Simulation summary

formula  space group  system  functional  remark  result
Au2 Mn1 (001)  I4/mmm  8.6 Å thick film  MACE-MPA-0 (machine-learned potential)  -  specific surface energy 1.1 J/m2
C3 Ge1 Si4  P$\bar{4}$3m  -  PET-MAD-S 1.6 (machine-learned potential)  -  maximum zone-centre vibrational frequency of the computational cell 703.7 cm^-1; ΔE$_{mix}$ vs. F$\bar{4}$3m SiC and F$\bar{4}$3m SiGe 417.4 meV atom⁻¹
Al3 Rh1 (111)  Pm$\bar{3}$m  6.7 Å thick film  WC  -  mean density of states in a window of roughly ±0.2 eV centred on E$_F$ 0.419 states/eV per atom
SnGeTe2  Pm  -  DFT (PBE)  -  cell volume per atom 31 A^3/atom
Al2PAs  P3m1  (11-20) surface, 6.0 Å film  HSEsol  -  electron affinity χ 4.3 eV
Al1 As1 Ga1 Sb1  R3m  -  WC  doubtful: it includes the strain energy of another functional's geometry  ΔE$_{mix}$ vs. R3m GaAlSb$_2$ and R3m GaAlAs$_2$ 18.17 meV atom⁻¹
HfTa2TiO8  Cmm2  -  SevenNet-l3i5 (machine-learned potential)  -  bulk elastic modulus 194 GPa
Al2 Ni1 Pt1  P2$_1$  -  PET-OMat-S (machine-learned potential)  -  cell volume per atom 14 A^3/atom
Pt3 Se10 Ti2  P$\bar{3}$m1  -  GFN1-xTB (tight binding)  -  mean density of states in a window of roughly ±0.4 eV centred on E$_F$ 0.629 states/eV per atom
As1 Nb1 P1 Ta1  Imm2  -  RPBE  -  mean density of states in a window of roughly ±0.2 eV centred on E$_F$ 0.153 states/eV per atom; average electron speed at the Fermi level 3.284 10⁵ m/s
Co1 Cu1 Sn1 (11$\bar{2}$0)  P6$_3$/mmc  4.2 Å thick film  SevenNet-0 (machine-learned potential)  -  specific surface energy 0.5 J/m2
MgSnGe2O4  -  sheet  DFT (r2SCAN)  -  calculated bandgap 2.8 eV
C1 N3 Ti4  R$\bar{3}$m  Cl dopant on a C site (Cl$_{C}$), 1 out of 4  DFT (r2SCAN)  -  mean density of states in a window of roughly ±0.4 eV centred on E$_F$ 0.365 states/eV per atom
Mo2 W1 (001)  Fmmm  6.7 Å thick film  optB88-vdW  -  mean density of states in a window of roughly ±0.2 eV centred on E$_F$ 0.975 states/eV per atom
Al1 B1 N2  -  (11$\bar{2}$0) thin film, around 7 Å in thickness, indices relative to the ordered structure's axes, outermost Al exchanged for Ga  DFT (PBEsol)  -  electron affinity χ 3.2 eV
BiSbSeTe2  -  neutral Sb-on-Bi antisite in a sheet, 35-atom cell  SCAN  -  electron affinity χ 4.6 eV